Simulation summary

orthorhombic Hf3V2N5 [#71]; r²SCAN (remark: doubtful); spin polarisation of the electronic states near the Fermi level 23.39 %; highest spin magnetic moment among all atomic sites 1.691 μB